DFT results

Ga4ZnMgSe6Te2 (space group C2, #5)
functional: SCAN
remark: doubtful: it includes the strain energy of another functional's geometry
formation energy referenced to the C2 phases of MgGa2Se3Te and ZnGa2Se3Te: 18.82 meV atom⁻¹